DFT results

Task: estimate the PBEsol ΔSCF on r2SCAN+rVV10 geometries result for a surface Ru atom (bonded to 6 Al and 4 Ru, and to O of the adsorbate; 0.1 Å above the adsorbate-free surface's top heavy atom) beside intact adsorbed SiMe3(OMe) on bare, unpassivated (110) RuAl (adsorbate coverage of 1.00 per nm²) (remark: its lab check passed, but had no case like this; at best metastable, as a reacted form is lower).
Answer: Ru 3d5/2 relative binding energy (substrate line set to zero) 0.09 eV